LuCrO4 in I41/a was studied in HSE06, where its computed energy gap equals 2.19 eV.

Ti₃W₂C₅ in R3̄m, rhombohedral was studied in r²SCAN, where its volume per atom equals 10.1 Å³/atom.

La₂Hf₂Ta₂N₅ in R3̄m, rhombohedral was studied in r²SCAN, where its computed energy gap equals 0.00 eV.

SnB₄O₇ in Pmn2₁, orthorhombic was studied in r²SCAN, where its volume per atom equals 8.5 Å³/atom.

La₂Ga₃Si in P6/mmm, hexagonal was studied in r²SCAN, where its computed energy gap equals 0.00 eV.

BaPdAl₂Sn in P4/nmm, tetragonal was studied in r²SCAN+rVV10, where its density equals 5.83 g/cm3, its E_compound − E_competing phases equals 223 meV per atom, its atomization energy per atom equals 4.05 eV atom⁻¹ and its DOS at the Fermi level equals 0.43 per eV per atom.

AgMnF₃ in Imma, orthorhombic was studied in r²SCAN+U, where its largest atom-resolved magnetic moment equals 4.25 Bohr magnetons, its saturation magnetic polarisation Js equals 0.00 T and its E(lowest non-FM order) − E(FM) equals -24 meV per magnetic atom.

Within r²SCAN, Ta₄Co₃Sn₄ in P4̄3m, cubic (spin-unpolarized) is found to have a volume per atom of 18.4 Å³/atom.